{"compound": "N on O's site with added H near the interface of amorphous Al2O3 on β-Ga2O3(-201)", "system": "5.9 Å deep, β-Ga2O3 side of interface 1", "method": "TASK", "remark": "one site in one model; its depth differs with its charge; the same calculation in HSE06 missed its lab check", "ε(+1/0) − E_VBM(β-Ga2O3) [eV]": 0.53}
{"compound": "near-interface O vacancy complexed with 2 H atoms at a-SiO2/β-Ga2O3(-201)", "system": "1.0 Å deep, β-Ga2O3 side of interface 1", "method": "HSE06 hybrid DFT", "remark": "one site in one model; the passivant doesn't stay bonded at the defect; includes a wider rearrangement of the stack; its depth differs with its charge; this method missed its lab check", "ε(+4/+2) − E_VBM(β-Ga2O3) [eV]": 2.27}